AgAuCdO4 (P-1)
functional: MACE-MPA-0 (machine-learned potential)
atomic volume: 13 Å³/atom

P1 S3 Sn1, free-standing 2D crystal
functional: WC
EA: 4.1 eV

Ag1 Al1, (100) slab, about 9 Å thick ({110} on the underlying cubic axes), with Sn for the outermost Al
functional: LDA
remark: doubtful
near-Fermi-level density of states (DOS, window half-width ≈ 0.2 eV): 0.324 states/eV per atom

As1 Sb2 Se2 (C2/m)
functional: MACE-MPA-0 (machine-learned potential)
remark: doubtful: it includes the strain energy of another functional's geometry
enthalpy of formation: -0.1 eV/atom

C1 Ga1 Mn1 Mo1 (P-3m1)
functional: r2SCAN+rVV10
total magnetic moment per atom: 0.6 μB/atom

Ga1 In7 S2 Se6 (P3m1), neutral S vacancy (site 2 of 2), 48-atom cell, from the pure elements
functional: HSE06+D3(BJ)
remark: doubtful: it includes the strain energy of another functional's geometry
formation energy: 3.1 eV

Al2 As1 Ga1 In3 N5 (Cm)
functional: GGA-PBEsol
atomic volume: 15 Å³/atom

Nb1 Rh12 Ta3 (Im-3m)
functional: r²SCAN
enthalpy of formation: -0.6 eV/atom

Ba1 Hg4 Sr1 (F-43m)
functional: PET-OMAD-S (machine-learned potential)
enthalpy of formation: -0.5 eV/atom

Cd10 S1 Se5 Te4 (P1), neutral Se vacancy (site 5 of 5), 40-atom cell, from the pure elements
functional: GGA-PBEsol
formation energy: 2.4 eV

B4 Fe5 Ni3 (Amm2), neutral Fe-on-Ni antisite defect (next to 4 B, 5 Fe and 6 Ni), 36-atom cell
functional: HSE12s
near-Fermi-level density of states (DOS, window half-width ≈ 0.4 eV): 0.269 states/eV per atom
spin polarization ratio near the Fermi energy: -23.20 %
net spin magnetisation per cell: 51.59 Bohr magnetons
largest local magnetic moment (spin contribution): 3.313 Bohr magnetons

Hf2 Ni4 Si4 Ti1 (Immm), neutral Si-on-Ni antisite defect, 33-atom cell, from the pure elements
functional: AM05
remark: doubtful: it includes the strain energy of another functional's geometry
formation energy: 1.4 eV

Sb1 Zr2 (I4/mmm), (100) facet, 10.2 Å film
functional: HSE
near-Fermi-level density of states (DOS, window half-width ≈ 0.2 eV): 0.712 states/eV per atom

Mg2 P4 Si1 Sn1 (I-4), substitutional Bi impurity at the Sn site, 1 in 8
functional: r2SCAN+rVV10
net spin magnetisation per cell: 1 Bohr magnetons
largest local magnetic moment (spin contribution): 0.116 Bohr magnetons

C6 Nb2 Sc3 Ta1 (C2/m)
functional: r²SCAN
atomic volume: 12 Å³/atom

Ag1 N1 O3 (P2$_1$2$_1$2), (001) facet, 20.4 Å film
functional: r2SCAN+SOC
surface energy per unit area: 0.3 J/m2

CdZn7Te8 (Cm), In substituting for Zn (site 6 of 7), 1 in 21
functional: PET-MAD-S 1.6 (machine-learned potential)
ΔE$_{sub}$: 0.5 eV

Ca1 Ge2 O5 (Pbam), substitutional Na impurity at the Ca site, 1 in 4
functional: HSE
remark: doubtful: it includes the strain energy of another functional's geometry
ΔE$_{sub}$: 6.0 eV

VMoIr10 (Imm2)
functional: r²SCAN
calculated density: 20.10 g/cm3
average nearest-neighbor distance ⟨d$_{NN}$⟩: 2.684 Å
a-axis length: 8.235 Å
cell length b: 8.729 Å
c: 4.756 Å
Mo–neighbour distance averaged over the 12 closest atoms: 2.732 Å

Al1 B6 N7 (C2), neutral Al vacancy, 56-atom cell
functional: PBEsol+SOC
net spin magnetisation per cell: 2.999 Bohr magnetons
largest local magnetic moment (spin contribution): 0.429 Bohr magnetons
maximum absolute m$_{orb}$ over all atomic sites: 0.000 Bohr magnetons

As2 Ba1 Mn2 O1 (P4/mmm), neutral Mn vacancy, 24-atom cell
functional: HSE
near-Fermi-level density of states (DOS, window half-width ≈ 0.4 eV): 0.262 states/eV per atom
spin polarization ratio near the Fermi energy: 1.92 %
net spin magnetisation per cell: 4.713 Bohr magnetons
largest local magnetic moment (spin contribution): 3.822 Bohr magnetons

Co4 Ir1 Nb1 (F-43m), neutral Ir vacancy, 24-atom cell, from the pure elements
functional: r²SCAN
formation energy: 3.4 eV

Bi2 Hf3 In2 Zr5 (Imm2)
functional: vdW-DF-C09
near-Fermi-level density of states (DOS, window half-width ≈ 0.4 eV): 0.848 states/eV per atom

IrCuAl2 (Cmme), Zn substituting for Al (14-fold site), 1 in 24
functional: r2SCAN+SOC
near-Fermi-level density of states (DOS, window half-width ≈ 0.4 eV): 0.056 states/eV per atom

2H-CrS$_2$, neutral S self-interstitial, 24-atom cell
functional: r2SCAN-L
calculated energy of the lowest unoccupied state relative to the highest occupied state: 0.095 eV

La2 O6 Sc1 Y1 (P-6m2)
functional: GGA-PBEsol
electron effective mass m*: 0.53 m_e

BaZnBiSb (C2/m), neutral Sb vacancy, 32-atom cell, from the pure elements
functional: r²SCAN
formation energy: 2.2 eV

C1 Ge1 Ru2 Y1 (Cmcm), neutral Ru-on-Ge antisite defect, 30-atom cell, from the pure elements
functional: r2SCAN+D3(BJ)+SOC
remark: doubtful: it includes the strain energy of another functional's geometry
formation energy: 1.4 eV

Cu5 In2 Ni1 (P4/mmm), neutral In vacancy (next to 12 Cu), 32-atom cell, from the pure elements
functional: r2SCAN+rVV10
formation energy: 1.6 eV

Cu2CdGeS4 (I-42m), (100) surface, 10.9 Å film
functional: r²SCAN
EA: 5.0 eV

Br1 I1 Li2 (I-42d), (110) facet, 4.3 Å film
functional: GGA-PBEsol
remark: doubtful: this method may have relaxed the cell to another structure than the given one
valence band maximum below the vacuum level: 6.7 eV

Hf1 Zn1 Zr4 (P4/mmm)
functional: BEEF-vdW
near-Fermi-level density of states (DOS, window half-width ≈ 0.2 eV): 1.334 states/eV per atom